A surface Mo atom (bonded to 10 Mo, and to 3 C of the adsorbate; 0.1 Å above the adsorbate-free surface's top heavy atom) beside intact adsorbed pyridine on pristine Mo(110) (coverage 0.89 per nm²) was studied in PBEsol ΔSCF on r2SCAN+rVV10 geometries (remark: its lab check passed, but had no case like this), where its Mo 3d5/2 core-electron binding energy (CEBE) from E$_{F}$ on a scale anchored to one measured line equals 227.76 eV and its Mo 3d5/2 chemical shift referenced to the substrate's own Mo 3d5/2 line equals -0.13 eV.

A Mo atom (in Cl3MoO; bonded to O and 3 Cl, and to 2 Ru of the surface) of reacted MoOCl4 (split into Cl3MoO (on Al and Ru) and Cl (on Al and Ru)) on bare (110) face of RuAl (coverage 1.00 per nm²) was studied in RPBE ΔSCF on r2SCAN+rVV10 geometries (remark: its lab check passed, but had no case like this; its calibration, in a metal, may not carry over; other products may be lower; less sure for a transition metal in a compound), where its Mo 3d5/2 core-electron binding energy (CEBE) from E$_{F}$ on a scale anchored to one measured line equals 229.12 eV.

A Mo atom (in ClMoO2; bonded to 2 O and Cl, and to O of the surface) of the adsorbed product of the step O-SiMe3* + MoO2Cl2 → O-MoO2Cl* + SiMe3Cl (earlier: SiMe3(NMe2) binds at O-H and loses NMe2 as HNMe2) on α-cristobalite SiO$_{2}$(101) slab with single (Q3) silanols at a coverage of 4.9 nm⁻² (coverage 0.61 per nm²) was studied in r2SCAN ΔSCF on r2SCAN+rVV10 geometries (remark: its lab check passed, but had no case like this; its calibration, in a metal, may not carry over; the product may have lower forms; less sure, as electrons probably drifted into a level that the hole pulls down; functionals disagree widely; less sure for a transition metal in a compound), where its Mo 3d5/2 binding energy (referenced to the vacuum level of the adsorbate-free surface, calibrated to one measured line) equals 238.87 eV.

A Mo atom (in Cl4Mo; bonded to 4 Cl, and to N of the surface) of the adsorbed product of the step N-H* + MoCl5 → N-MoCl4* + HCl on NH$_{2}$- and NH-covered beta-phase Si$_{3}$N$_{4}$(0001) (6.0 and 6.0 per nm², respectively) (coverage 0.67 per nm²) was studied in r2SCAN ΔSCF on r2SCAN+rVV10 geometries (remark: its lab check passed, but had no case like this; its calibration, in a metal, may not carry over; the product may have lower forms; about the mean of a spin-split line; functionals disagree widely; less sure for a transition metal in a compound), where its Mo 3d5/2 binding energy (referenced to the vacuum level of the adsorbate-free surface, calibrated to one measured line) equals 234.28 eV.

Within PBEsol ΔSCF on r2SCAN+rVV10 geometries, a Mo atom (bonded to 6 F, and to Ir of the surface) of intact adsorbed MoF6 on pristine Ir(111) (coverage 0.98 per nm²) (remark: its lab check passed, but had no case like this; partly dissociated, with a bond stretched by over 18%; its calibration, in a metal, may not carry over; less sure for a transition metal in a compound) is found to have a Mo 3d5/2 core-electron binding energy (CEBE) from E$_{F}$ on a scale anchored to one measured line of 230.63 eV.

A Mo atom (in Cl2MoO2; bonded to 2 O and 2 Cl, and to Cl of the surface) of reacted MoO2Cl2 (turned into Cl3MoO2 (with Cl from the slab, on Si)) on Cl/Si(100)-(2×1) (1 ML, one Cl per dimer atom) (coverage 0.85 per nm²) was studied in PBEsol ΔSCF on r2SCAN+rVV10 geometries (remark: its lab check passed, but had no case like this; its calibration, in a metal, may not carry over; other products may be lower; less sure, as electrons probably drifted into a level that the hole pulls down; functionals disagree widely; less sure for a transition metal in a compound), where its Mo 3d5/2 binding energy (referenced to the vacuum level of the adsorbate-free surface, calibrated to one measured line) equals 236.50 eV.

Within PBEsol ΔSCF on r2SCAN+rVV10 geometries, a Mo atom (in Cl4Mo; bonded to 4 Cl, and to O of the surface) of the adsorbed product of the step O-H* + MoCl5 → O-MoCl4* + HCl on hydroxylated α-Al$_{2}$O$_{3}$(0001) termination with 15.3 μ-OH/nm² (coverage 0.73 per nm²) (remark: its lab check passed, but had no case like this; its calibration, in a metal, may not carry over; the product may have lower forms; less sure, as electrons probably drifted into a level that the hole pulls down; about the mean of a spin-split line; functionals disagree widely; less sure for a transition metal in a compound) is found to have a Mo 3d5/2 binding energy (referenced to the vacuum level of the adsorbate-free surface, calibrated to one measured line) of 235.47 eV.